Simulation summary

FeNi4 (Immm), +1.5% biaxial strain in the (100) plane / r²SCAN / average volume per atom 11.0 Å³/atom
CaZn4Se4Te (Imm2) / LDA / average volume per atom 25.3 Å³/atom